{"formula": "zinc selenide", "case": "complex formed by a Zn vacancy and a Zn vacancy, charge -2, atom: Zn with 3 Se at 2.37 to 2.40 Å, 4.3 Å from the defect", "xc": "r2SCAN ΔSCF", "remark": "such values missed their lab check, which had only other elements", "ΔE_B(Zn 2p) relative to the perfect crystal [eV]": 0.18, "initial-state Zn 2p binding-energy shift with respect to the pristine crystal [eV]": 0.14, "core-hole screening component of the zinc 2p XPS chemical shift vs. the defect-free crystal [eV]": 0.04}
{"formula": "P21/c Hf0.5Zr0.5O2 co-doped with 3.12% Ga on the cation sublattice and 1.56% F on the anion sublattice", "case": "zero pressure, one Zr16Hf15GaO63F SQS", "xc": "HSE06", "remark": "not checked against measurements", "theoretical VBM–CBM gap (counting any defect levels) [eV]": 5.41}
{"formula": "fluorinated monoclinic ZrO2(-111), with 18.0 F per nm²", "case": "reaction Zr* + F* + HI(g) → ZrI* + HF(g) at a top Zr atom (originally bonded to 6 F; already out on the surface, 6.4 Å from its lattice site), in a rebuilt form of the surface, 1.33 nm² cell", "xc": "RPBE//r2SCAN+rVV10", "remark": "not checked against measurements; the surface has many rebuilt forms, and lower ones may exist; the surface is metastable, as it has a lower form", "reaction energy of ligand uptake [eV]": 0.50}
{"formula": "clean TiN(100)", "case": "surface Ti atom (bonded to 5 N, and to C of the adsorbate; 0.1 Å above the adsorbate-free surface's top heavy atom; one of 2 alike) beside the adsorbed product of the step InMe2* → InMe* + Me* (earlier: InMe3 dissociates at its bond to Me), coverage = 0.86/nm2", "xc": "r2SCAN on r2SCAN+rVV10 geometries", "remark": "the program warned about the relaxation's electronic state; the product may have lower forms", "ground-state partial charge on Ti from Bader analysis [e]": 1.94, "Ti Bader charge (core-hole state, incl. hole charge) [e]": 1.55}
{"formula": "SiH2I2 + BBr3 → SiHBrI2 + BHBr2 (gas-phase ligand exchange)", "xc": "r2SCAN-D4//ωB97X-D3(BJ)", "remark": "not checked against measurements", "singlet TS enthalpy relative to isolated reactants (T = 298 K) [kJ mol⁻¹]": 69.5}
{"formula": "uncovered Cu(111) substrate", "case": "one impact of a neutral 50 eV Ar atom, approach at 30° from perpendicular, extrapolated incoming path passing two first-layer Cu atoms at 0.44 and 1.77 Å, target temperature 0 K", "xc": "r2SCAN", "remark": "not checked against measurements; one trajectory, not a mean", "post-impact energy of the relaxed slab and all species leaving it, kinetic energy excluded, with respect to the original slab and the isolated projectile [eV]": 1.82}
{"formula": "amorphous In-Ga-Zn oxide (In:Ga:Zn = 5:1:6)", "case": "In atom (bonded to 5 O; 3.58 Å from the defect) at two interstitial H from a split H2 (charge 0; as one H on metal and a hydroxyl; the metals nearest to either H are Zn at 1.7 Å, Zn at 1.8 Å, In at 2.7 Å, Zn at 2.7 Å and Zn at 2.7 Å)", "xc": "HSE06 on r2SCAN geometries", "remark": "such values missed their lab check, which had only other elements; a learned potential made the glass", "indium-115 quadrupolar coupling C_Q [MHz]": -135}
{"formula": "amorphous 1:3:6 indium-gallium-zinc oxide", "case": "Ga atom (bonded to 4 O; 3.50 Å from the defect) at interstitial H (charge -1; as H on metal; nearest metals Zn at 1.6 Å, Zn at 1.9 Å, Zn at 2.7 Å, Ga at 2.9 Å and Zn at 3.3 Å)", "xc": "r2SCAN", "remark": "not checked against measurements; a learned potential made the glass; usually not the lowest form at this charge; includes a lasting rearrangement of the glass; without the cell's charged background, about 0.2 eV higher per unit of positive charge; with the core hole its sign may differ", "Ga 1s binding energy shift without final-state effects, relative to the Ga average in the defect-free film [eV]": 0.15, "initial-state chemical shift of the Ga 1s XPS binding energy from the same atom's defect-free value [eV]": 0.05}
{"formula": "MoCl5 + In(CH3)3 → Mo(CH3)Cl4 + In(CH3)2Cl (gas-phase ligand exchange)", "xc": "CCSD(T)//ωB97X-D3(BJ)", "remark": "not checked against measurements", "298 K reaction enthalpy [kJ mol⁻¹]": -82.5}
{"formula": "single HfS2 sheet placed on a single polar sheet of CuGaP2Se6", "case": "HfS2(√3×√3)/polar layer(1×1), interlayer twist 30°, polar layer strained to commensurability, its Cu side at the interface, its dipole toward the interface", "xc": "rev-vdW-DF2", "remark": "not checked against measurements", "valence band offset (HfS2 VBM minus polar-layer VBM) [eV]": -0.953, "top of the HfS2 valence band referred to the vacuum level under the polar layer [eV]": -6.690, "CBO (HfS2 CBM minus polar-layer CBM) [eV]": -0.680, "vacuum-aligned CBM of HfS2 (vacuum reference below the polar layer) [eV]": -5.499}
{"formula": "AlZr3", "sg": "Pm-3m, #221", "case": "complex formed by an O interstitial and an Al vacancy", "xc": "PBEsol", "remark": "not checked against measurements", "formation energy above that of the most favorable O site, at the Zr-rich extreme where the formation energy of a native defect falls to zero [eV]": 1.42, "formation energy above that of the most favorable O site, at the Al-rich extreme where the formation energy of a native defect falls to zero [eV]": 2.73, "ΔE_f relative to the most stable O site (midpoint chemical potentials) [eV]": 2.07}
{"formula": "bare Pd(111)", "case": "surface Pd atom (bonded to 9 Pd, and to 2 C of the adsorbate; 0.1 Å above the adsorbate-free surface's top heavy atom; one of 2 alike) beside intact adsorbed aniline, coverage 0.95 per nm²", "xc": "r2SCAN+rVV10", "minimum bond distance r_min(Pd–Pd) [angstrom]": 2.71, "longest Pd-Pd bond distance [angstrom]": 2.92, "minimum Pd–C bond distance to the adsorbed species [angstrom]": 2.18, "max. Pd-C bond length (substrate-adsorbate) [angstrom]": 2.33}
{"formula": "Al,Ta-codoped polar orthorhombic HfO2 (Pca2₁) with 6.25% Al and 6.25% Ta on the cation sites", "case": "on a (001) polar-phase template at 0% epitaxial strain, in its own energetically favored orientation, one Hf28Al2Ta2O64 quasirandom configuration", "xc": "LDA", "remark": "not checked against measurements", "total energy difference with respect to the Pca2_1 ferroelectric film [meV per formula unit]": 0.0}
{"formula": "amorphous In-Ga oxide (In:Ga = 1:2)", "case": "O atom (neighbours Ga at 1.81 Å (which has 4 O), Ga at 1.88 Å (5 O), In at 2.14 Å (6 O)), defect-free, quenched sample 6", "xc": "r2SCAN", "remark": "not checked against measurements; a learned potential made the glass", "O 1s binding energy shift without final-state effects, relative to the O average in the defect-free film [eV]": -0.36}
{"formula": "indium gallium zinc oxide", "sg": "R3m, #160", "case": "Er atom occupying an In lattice site, ordered approximant, zero net defect charge", "xc": "PBEsol (partly with r2SCAN force constants) + T-matrix", "remark": "not checked against measurements; the real, disordered material conducts heat much less well", "lowest phonon scattering resonance frequency (sharp or broad) from phase-shift analysis [THz]": 2.0}
{"formula": "amorphous Ga-Zn mixed oxide with a molar Ga-to-Zn ratio of 1:1", "case": "Zn atom (bonded to 4 O and 1 H; to 5 O without the defect; 1.89 Å from the defect) at an O vacancy with one H 2.2 Å away (charge -1; as H on metal; the missing O was bonded to 1 Ga and 3 Zn; the metals nearest to the vacant site are Zn at 1.5 Å, Zn at 1.9 Å, Zn at 2.1 Å, Ga at 2.3 Å and Ga at 3.4 Å)", "xc": "r2SCAN", "remark": "not checked against measurements; a learned potential made the glass; the structure isn't a minimum in HSE06; metals trap two of the electrons; without the cell's charged background, about 0.2 eV higher per unit of positive charge; with the core hole its sign may differ", "Zn 1s binding energy shift without final-state effects, relative to the Zn average in the defect-free film [eV]": 0.14, "initial-state chemical shift of the Zn 1s XPS binding energy from the same atom's defect-free value [eV]": 0.43}
{"formula": "initially clean Si(100)-p(2×2) buckled-dimer surface with F at a coverage of 13.5 × 10¹⁴ cm⁻²", "case": "one impact of a neutral 5 eV H atom, normal impact, aimed 0.1 Å from the top Si atom, perpendicular distances of the path 1.30 Å to F 0.8 Å above the top and 1.50 Å to F 0.6 Å above the top, slab temperature 0 K, depth zero at the host's highest atom, positive into the slab, negative above", "xc": "r2SCAN molecular dynamics", "remark": "one trajectory, not a mean", "instantaneous depth of the bombarding particle 12.7 fs into the trajectory [angstrom]": -1.74, "instantaneous depth of the bombarding particle 14.8 fs into the trajectory [angstrom]": -2.17, "instantaneous depth of the bombarding particle 16.9 fs into the trajectory [angstrom]": -2.59, "instantaneous depth of the bombarding particle 19.1 fs into the trajectory [angstrom]": -3.02, "instantaneous depth of the bombarding particle 21.2 fs into the trajectory [angstrom]": -3.45, "instantaneous depth of the bombarding particle 23.4 fs into the trajectory [angstrom]": -3.88}
{"formula": "zb-ZnO:La with La on 12.5% of cation sites and compensating cation vacancies on 6.25%", "case": "zero pressure, one Zn39La6O48 SQS", "xc": "r2SCAN", "remark": "not checked against measurements", "unit-cell edge length a [angstrom]": 4.616}
{"formula": "monoclinic HfO2", "sg": "P21/c", "case": "Zr on Hf's site next to interstitial O, charge +1, spin 1/2, about C1 symmetry, nucleus: Hf with 8 O at 2.04 to 2.78 Å, 2.78 Å from the atom with the most spin", "xc": "PBEsol on HSE06 geometries", "remark": "this charge is never the stable one; the isotropic part lacks core polarization", "¹⁷⁷Hf Fermi contact hyperfine interaction [MHz]": 6.41, "¹⁷⁷Hf dipolar HFC A_dip (A∥ = A_iso + 2A_dip) [MHz]": 2.43}
{"formula": "the reaction AlH(CH3)2* → AlH(CH3)* + CH3* on Al-terminated RuAl(100) precovered with 11.2 CO per nm²", "case": "1.07 nm² cell", "xc": "r2SCAN+rVV10//rev-vdW-DF2", "remark": "the same calculation in rev-vdW-DF2 missed its lab check on clean surfaces' barriers; the layer rearranges into a higher form than its reference, and a lower one may exist; the barrier may be too low, as DFT didn't follow the whole path; it binds differently on the clean surface", "TS energy shift, covered minus clean surface, gas-referenced [eV]": 2.72}
{"formula": "amorphous Ga-Zn oxide (Ga:Zn = 1:5)", "case": "O atom (bonded to 4 Zn; 1.91 Å from the defect) at interstitial H (charge +1; as a hydroxyl; nearest metals Zn at 2.4 Å, Zn at 2.5 Å, Zn at 2.6 Å, Zn at 2.8 Å and Zn at 2.8 Å)", "xc": "HSE06 on r2SCAN geometries", "remark": "such values missed their lab check; a learned potential made the glass", "¹⁷O QCC (C_Q) [MHz]": 4.36}
{"formula": "tetragonal lead titanate", "case": "Ce atom occupying a Ti lattice site", "xc": "r2SCAN with HSE06 band edges", "remark": "a charge may not be stable; such peaks were too low in GaN; not checked against measurements", "vertical emission energy for radiative hole capture by the -1 state [eV]": 1.75}
{"formula": "hydrogenated amorphous silicon carbide (SiC:H) with 42% H (modelled as Si40C44H60)", "case": "reaction Si-H + HBr → Si-Br + H2 of one molecule with one Si-H bond, at one 1.48 Å bond picked as typical, with the attacked Si bonded to 1 H and 3 C, and the leaving H to 1 Si", "xc": "r2SCAN+rVV10", "remark": "this method missed its lab check on reaction energies; the glass is a bond-switching model", "G(products) − G(reactants) at 25 °C with the by-product in the gas phase and each gas at 1 bar [eV]": -0.31, "G(products) − G(reactants) at 400 °C with the by-product in the gas phase and each gas at 1 bar [eV]": -0.20, "G(products) − G(reactants) at 900 °C with the by-product in the gas phase and each gas at 1 bar [eV]": -0.09}
{"formula": "amorphous 1:4:1 indium-gallium-zinc oxide", "case": "O atom (neighbours Ga at 1.83 Å (which has 5 O), Ga at 1.93 Å (6 O), Zn at 2.10 Å (4 O), Ga at 2.12 Å (5 O); 3.88 Å from the defect) at an O vacancy (charge +2; the missing O was bonded to 1 In, 1 Ga and 1 Zn; nearest metals Zn at 2.2 Å, In at 2.4 Å, Ga at 2.7 Å, Ga at 3.2 Å and Ga at 3.8 Å), 1 eV broadening, energies calibrated against the measured ZnO peak", "xc": "r2SCAN with half a core hole", "remark": "such values missed their lab check; a learned potential made the glass", "O K-edge onset energy (σ = 0.25 Mb) [eV]": 532.83, "normalized first moment of the O K-edge XAS spectrum over 528–548 eV [eV]": 539.62, "E_peak (O K-edge XAS, peak 1 of 3) [eV]": 535.2, "O K-edge XAS peak position (peak 2 of 3) [eV]": 538.7, "E_peak (O K-edge absorption, peak 3 of 3) [eV]": 541.3}